DFT results

1. NbW$_{2}$MoB$_{4}$ (niobium tungsten molybdenum boride) (space group Amm2, no. 38): r²SCAN average interband contribution to Im(ε) in the 800–2500 nm range 51
2. Zr$_{2}$Ni$_{2}$As$_{3}$ (zirconium nickel arsenide) (space group C2/m, no. 12): r²SCAN average interband contribution to Im(ε) in the 800–2500 nm range 35